compound & system & theory & remark & result \\
\hline
β-Si₃N₄(0001) with 6.0 Si-H/nm² and 6.0 NH/nm² & (cyclopentadienyl)tris(dimethylamido)hafnium adsorbed, A = 1.50 nm² per cell & transition-state theory on r2SCAN+rVV10 & not checked against measurements & Arrhenius activation energy of molecular desorption (250 °C) 0.67 eV; log10 of the prefactor of molecular desorption in s⁻¹ (250 °C) 18.7; log10 of the rate constant of molecular desorption in s⁻¹ (150 °C) 10.7; log10 of the rate constant of molecular desorption in s⁻¹ (250 °C) 12.2 \\
bare Ru(0001) slab & bis(cyclopentadienyl)dimethylhafnium adsorbed on a full inhibitor layer of butanethiol (bound by BuSH → C4H9S* + ½ H2; 5.7 per nm²), less one molecule per cell,, A = 1.57 nm² per cell & transition-state theory on optB88-vdW//r2SCAN+rVV10 & not checked against measurements; with estimated vibrations & Arrhenius activation energy of molecular desorption (250 °C) 0.78 eV; log10 of the rate constant of molecular desorption in s⁻¹ (150 °C) 8.5; log10 of the rate constant of molecular desorption in s⁻¹ (250 °C) 10.3; log10 of the rate constant of molecular desorption in s⁻¹ (350 °C) 11.5 \\